Computed values

We ran HSE06 on r2SCAN geometries on an O atom (bonded to 1 In and 2 Ga; 2.43 Å from the defect) at interstitial H (charge -1; as H on metal; nearest metals Zn at 1.8 Å, Ga at 1.8 Å, In at 2.1 Å, In at 2.7 Å and Zn at 3.1 Å) in InGaZnO4 with an amorphous structure (remark: such values missed their lab check; a learned potential made the glass; usually not the lowest form at this charge) and found that its quadrupole coupling C_Q of ¹⁷O is 5.13 MHz.